r2SCAN+rVV10 run on single Mo atom adsorbed on Ir(111) at a biaxial strain of −1.5% finished: minimum adatom–Ir distance at the TS of the lowest-barrier hop = 2.28 Å, vertical distance above the clean surface's outermost atom at the saddle of the minimum-barrier hop = 1.83 Å, atoms-in-molecules (AIM) charge at the saddle point of the minimum-barrier hop = 0.81 e, adatom local spin magnetic moment, magnitude, by Hirshfeld analysis at the saddle of the minimum-barrier hop = 0.00 Bohr magnetons